First-principles data

1. LaN(100) [Fm-3m] on top of TiO2(112) [I41/amd]: r2SCAN+rVV10 with HSE06 band edges ΔEv (LaN relative to TiO2) 3.05 eV, ΔEc (LaN relative to TiO2) 0.10 eV